DFT results

| formula | space group | system | experiment | functional | result |
|---|---|---|---|---|---|
| HfPtS3Te | P3m1 | - | - | r²SCAN+D3(BJ) | softest optical mode frequency at q = 0 (negative if unstable) 22.86 1/cm |
| Zr2SiGeO8 | I-4m2 | +1% (110) biaxial strain | - | PBEsol | softest optical mode frequency at q = 0 (negative if unstable) 119.1 1/cm; ε_∞ (isotropic average) 4.377; polarization-averaged long-wavelength refractive index 2.092 |
| Sn3Te4 | R-3m | - | - | rVV10 | softest optical mode frequency at q = 0 (negative if unstable) 22.32 1/cm |
| BaPt2Zn2 | I4/mmm | - | - | HSE06 | softest optical mode frequency at q = 0 (negative if unstable) 64.12 1/cm |
| NbAs2 (niobium diarsenide) | C2/m | +1.5% (001) biaxial strain | - | optPBE-vdW | softest optical mode frequency at q = 0 (negative if unstable) 124.0 1/cm |
| gittinsite (CaZrSi2O7) | - | - | refractive index 1.736 (gittinsite, at 589 nm) | r²SCAN | softest optical mode frequency at q = 0 (negative if unstable) 83.03 1/cm; ε_∞ (isotropic average) 3.171; polarization-averaged long-wavelength refractive index 1.781 |
| HfAgGa | P-6m2 | constrained to the HfPdGa lattice | - | HSE06 | softest optical mode frequency at q = 0 (negative if unstable) 89.16 1/cm |
| Lu2CCl2 | R-3m | - | - | HSE06+D3(BJ) | softest optical mode frequency at q = 0 (negative if unstable) 94.61 1/cm |
| Sr4CdSnP2As2 | Pm | - | - | PBEsol | softest optical mode frequency at q = 0 (negative if unstable) 38.77 1/cm |
| Hf2S3Te | P3m1 | - | - | rev-vdW-DF2 | softest optical mode frequency at q = 0 (negative if unstable) 18.87 1/cm |
| HfZrTi2Ni4Ge4 | Pm | +2.25% shear, axes [010] and [001] | - | HSE06 | softest optical mode frequency at q = 0 (negative if unstable) 113.9 1/cm |
| Al5P2AsSb2 | R3m | -1% (0001) biaxial strain | - | PBEsol | softest optical mode frequency at q = 0 (negative if unstable) 38.41 1/cm |